First-principles data

We ran r2SCAN+rVV10//rev-vdW-DF2 on the elementary step SiH2I2* → SiH2I* + I* on NiSi(111) (Ni/Si termination, CO precoverage 8.6 nm⁻²) (1.16 nm² cell) (remark: the same calculation in rev-vdW-DF2 missed its lab check on clean surfaces' barriers; the surface itself rearranges; the layer rearranges into a higher form than its reference, and a lower one may exist) and found that its transition-state energy relative to the separately adsorbed products is 2.76 eV.